First-principles data

Within r2SCAN, a pair made of boron substituting for silicon and phosphorus substituting for silicon in beta-trisilicon tetranitride (charge state +1, C1 symmetry) (remark: the defect has a further local mode, which wasn't calculated) is found to have a mean P–N distance over 4 neighbors of the defect P atom in a 84-site cell with one k-point of 1.664 Å, a mean B–N distance over 2 neighbors of the defect B atom in a 84-site cell with one k-point of 1.565 Å and a total magnetic moment (spin contribution) of 1 μB.